Computed values

r²SCAN predicts that P63mc ZnO containing 1.2×10²¹ cm⁻³ of Br_O substitutional defects (2.78% of O sites) (periodically repeated neutral dopants, lattice constants fixed at the undoped r2SCAN values) (remark: the same calculation in HSE06 missed its lab check) has a change from spin-orbit coupling in the optical effective mass (undoped host with as many electrons in rigid bands) of 0.0 %.
r2SCAN with semicore states gives a Zn atom (bonded to 4 O at 1.93 to 2.15 Å) in amorphous In-Zn oxide (In:Zn = 1:1) (defect-free, quenched sample 4) (remark: such values missed their lab check; a learned potential made the glass) a quadrupole coupling C_Q of ⁶⁷Zn of 14.8 MHz.
r2SCAN+rVV10 predicts that the reaction NH3(g) → NH2* + H* (dissociative adsorption; NH2 goes to the In atom and H to the N atom) at two bonded surface atoms (bare In and bare N) on clean (101̄0)-oriented InN surface (1.61 nm² slab cell) (remark: not checked against measurements) has an adsorption energy before reaction (negative if bound) of -1.47 eV and a reaction energy (from the separated reactants to the product) of -2.31 eV.
r2SCAN-D4/SMD//B3LYP-D4 predicts that Si-N bond breaking by H2O (H₃PO₄-assisted, aqueous, Si3N4 cluster model Si(NH₂)F₂-N(SiH₃)₂) (plus 3 explicit H2O, etchant conc. 1 M, proceeding associatively) (remark: this method missed its lab check; in ωB97M-V/SMD it lies below a neighboring minimum, so is no barrier from that side) has a Gibbs energy of the first transition state relative to the separated reactants (Si-O forms, 25 °C) of 32.0 kJ/mol and a Gibbs energy of the second transition state relative to the separated reactants (H transfer, 25 °C) of -2.3 kJ/mol.
ωB97X-D3(BJ) predicts that the transition state of the gas-phase reaction HfCp2Cl2 + SiF(OH)(OSiH3)2 → Hf(OSiF(OSiH3)2)Cp2Cl + HCl (singlet path; second reactant: a molecular model of a silanol beside a fluoride; surface modeled: silica) has a Hf-Cl distance (breaking bond) of 3.30 Å, a Hf-Cl Mayer bond order (breaking bond) of 0.39, a H-O distance (breaking bond) of 1.11 Å, a H-O Mayer bond order (breaking bond) of 0.52, a Hf-O distance (forming bond) of 2.16 Å and a Hf-O Mayer bond order (forming bond) of 0.51.
optB88-vdW//rev-vdW-DF2 predicts that SiH₄* → SiH₃* + H* on Mo(110) already carrying 7.1 × 10¹⁴ F adatoms/cm² (simulation cell of 1.12 nm² in the surface plane) (remark: the same calculation in rev-vdW-DF2 missed its lab check on clean surfaces' barriers; the layer rearranges into a higher form than its reference, and a lower one may exist; the clean surface's value is doubtful) has an energy of the transition state less that on the clean surface, both relative to the gas of 0.74 eV.
r²SCAN gives the Br_{O} defect in baddeleyite-type HfO₂ (O site with Hf coordination number 3 and average bond distance 2.08 Å, supercell moment 1 μB for charge +4, 0 μB for charge +3) (remark: it has rearranged away from the named sites; one charge is never the lowest (negative U); one charge would lose its carrier to a band; the host also self-traps holes; such energies were too low in their lab check) a vertical photoionization energy (hole release from charge +4) of 0.40 eV.
HSE06 on r2SCAN geometries predicts that a Ga atom (bonded to 4 O at 1.80 to 1.87 Å) (the 3rd highest in coupling of 4 such) in amorphous InGaZnO_x (In/Ga/Zn molar ratio 1/3/6) (melt-quench model no. 3, without defects) (remark: such values missed their lab check; a learned potential made the glass; the sign means little, as η is near 1) has a quadrupole coupling C_Q of ⁷¹Ga of 13.2 MHz.
RPBE//r2SCAN+rVV10 gives the ligand transfer O* + COCl2 → O-COCl* + Cl*, which hands Cl to a top Ga atom (originally bonded to 3 O) on bare beta-Ga₂O₃(010) (lateral cell area of 1.37 nm²) (remark: not checked against measurements; the surface is metastable, as it has a lower form) an activation barrier (from the adsorbed state) of 0.36 eV, a transition-state energy (relative to the separated reactants) of 0.47 eV, a reverse barrier of 2.23 eV and an overall barrier (largest rise from any state to a later one) of 0.47 eV.
rev-vdW-DF2 with HSE06 band edges gives the Bᵢ defect in 2H-WS₂ (chemical potentials referenced to the elemental phases) (remark: a lower state may be missing; not checked against measurements) a formation energy with Fermi level in mid gap of 3.30 eV and a most stable charge with Fermi level in mid gap of -1 e.
rev-vdW-DF2 predicts that the elementary step AlH₂Br* → AlH₂* + Br* on the Al-terminated (110) surface of γ-TiAl (remark: this method missed its lab check) has an energy of the transition state relative to the gas-phase reactant of -1.68 eV.
r2SCAN on r2SCAN+rVV10 geometries gives a surface O atom (bonded to H and Si, and to Al of the adsorbate; 0.1 Å below the adsorbate-free surface's top heavy atom) beside the adsorbed product of the step O-AlMe(OiPr)* + H → O-AlMe(OCMe2)* + H2 (earlier: AlMe2(OiPr) monomer binds at O-H and loses Me as CH4) on α-cristobalite SiO₂(101) slab with single (Q3) silanols at a coverage of 4.9 nm⁻² (surface concentration Γ = 0.61 nm⁻²) (remark: the product may have lower forms) a Bader charge of O (ground state) of -1.52 e and a Bader charge of O (with the core hole, counting its charge) of -0.93 e.
r2SCAN+rVV10 predicts that an isolated slab with 8 metal-atom layers built from bulk P21/c ZrO₂ in the (011) orientation (under -1.5% biaxial strain, clean surfaces) (remark: not checked against measurements; the k-mesh can miss a band edge) has an electron affinity (from the bulk band edge, mean of both faces) of 2.99 eV.
LAK on r2SCAN geometries gives an O atom (bonded to 2 Ga and 1 Zn; 2.75 Å from the defect) (the higher in coupling of 2 such) at an O vacancy (charge +2; the missing O was bonded to 1 Ga and 2 Zn; nearest metals Zn at 2.1 Å, Ga at 2.5 Å, Zn at 2.5 Å, Ga at 2.6 Å and Ga at 3.7 Å) in amorphous ternary oxide containing gallium and zinc in a mole ratio of 1 to 2 (remark: such values missed their lab check; a learned potential made the glass) a quadrupole coupling C_Q of ¹⁷O of 4.75 MHz.
optB88-vdW//r2SCAN+rVV10 gives the reaction O-H* + MoCp2H2 → O-MoH2(C5H5)* + CpH (MoCp2H2 = bis(cyclopentadienyl)dihydridomolybdenum) on amorphous TiO2 with 4.1 OH per nm² (1.46 nm² cell) (remark: not checked against measurements; one patch of a glass that a learned potential made) a reaction energy (from the separated reactants to the adsorbed products) of -0.23 eV, a reaction energy (from the separated reactants to the separated products) of 0.31 eV, a reaction energy (from the separated reactants to the separated products, with the surface annealed) of 0.13 eV and a desorption energy of the gaseous product of 0.54 eV.
r2SCAN+rVV10 predicts that wurtzite ZnO with Na on 16.7% of the cation sites and Al on 16.7% of the cation sites (stress-free, one quasi-random Zn32Na8Al8O48 cell) has a mean Born effective charge of O (perpendicular to c) of -1.95 e and a mean Born effective charge of O (along c) of -2.00 e.